Task: estimate the RPBE result for chromium aluminum carbide MAX phase.
Answer: formation enthalpy -0.16 eV per atom

Q: What does r2SCAN+rVV10 give for stannite copper cobalt tin sulfide (remark: in its own antiferromagnetic order)?
A: The net magnetic moment μ is 0.00 μB/atom.